Ba2YSnO6 (Fm-3m) was studied in DFT (r2SCAN), where its bulk elastic modulus equals 130 GPa.
Within Stillinger-Weber (force field), Cd5S2Se2Te (Cm) is found to have a bulk elastic modulus of 54 GPa.
Mg6SSe2Te3 (C2/m, No. 12) was studied in hybrid DFT (HSE06), where its bulk elastic modulus equals 56 GPa.
Within rigid-ion Morse (force field), BaO8Sn2Sr3 (Amm2, No. 38) is found to have a bulk elastic modulus of 107 GPa.
ordered Li2Te0.75S0.25 (Pm-3m, No. 221) was studied in DFT (PBEsol), where its bulk elastic modulus equals 30 GPa.
SZr3 (Cmcm, No. 63) was studied in DFT (PBEsol), where its bulk elastic modulus equals 128 GPa.
Within PET-OMat-S (machine-learned potential), Co4Ga4Hf4Ir3Rh (P-43m, No. 215) is found to have a bulk elastic modulus of 183 GPa.
N4Pb3SiTi8 (R-3m, No. 166) was studied in DFT (PBEsol), where its bulk elastic modulus equals 143 GPa.